Calculated properties

1. SiO2(101) (α-cristobalite, single SiOH: 4.9 nm⁻²), Hf atom (in Cl3H2HfO3Zr; bonded to 2 O and 3 Cl) of the adsorbed product of the step Zr-O-H* + HfCl4 → Zr-O-HfCl3* + HCl (earlier: ZrCl4 binds at O-H and loses Cl as HCl, then H2O replaces the grafted group's Cl with OH, releasing HCl (three times)), θ = 0.61 nm⁻²: PBEsol ΔSCF on r2SCAN+rVV10 geometries (remark: its lab check passed, but had no case like this; its calibration, in a metal, may not carry over; the product may have lower forms; less sure for a transition metal in a compound) core-level Hf 4f7/2 binding energy (from the vacuum level of the adsorbate-free surface, calibrated to one measured line) 22.61 eV
2. low-density a-InGaZnO4 (ρ = 5.53 g/cm³), In atom (with a share of the trapped electrons; neighbours O at 2.17, 2.18, 2.18 and 2.24 Å; nearest metal Ga at 2.62 Å; 3.84 Å from the defect) at interstitial H (charge -1; as a hydroxyl; nearest metals Ga at 2.6 Å, Ga at 2.7 Å, Zn at 2.8 Å, In at 2.9 Å and In at 3.0 Å): r2SCAN (remark: a learned potential made the glass; metals trap two of the electrons, and in HSE06 such forms are almost never as stable as charge +1; includes a lasting rearrangement of the glass) gain of s electrons in the atom's sphere (relative to the same atom without the defect) 0.10
3. monoclinic HfO2 (P2_1/c, monoclinic), F replacing O (F_O), charge 0, spin 1/2, on the O site with 3 Hf at a mean 2.08 Å, about C1 symmetry, nucleus: Hf with 6 O at 2.07 to 2.27 Å and 1 F at 2.21 Å, with the most spin: HSE06 (remark: hardly checked against measurements for such a metal; the orbital term is left out, and may be large; the isotropic part lacks core polarization) principal ¹⁷⁷Hf hyperfine value (smallest in size) 2.21 MHz, principal ¹⁷⁷Hf hyperfine value (middle in size) -15.8 MHz, principal ¹⁷⁷Hf hyperfine value (largest in size) -23.4 MHz
4. O vacancy near the monoclinic-HfO2(001)/amorphous-SiO2 interface, 1.5 Å into the monoclinic HfO2 from interface 1, total charge 0, reaction: the O vacancy + H2 → 2 H on its cations: RPBE (remark: one path at one site in one model; the H2 is bound to the site; a doubtful saddle; no saddle lies above both ends; not checked against measurements) reverse barrier 1.28 eV